Simulation summary

At the r2SCAN level, Mg3HgZn2S2Se4 (P1) shows an avg. distance from Hg to its 4 NNs of 2.638 angstrom.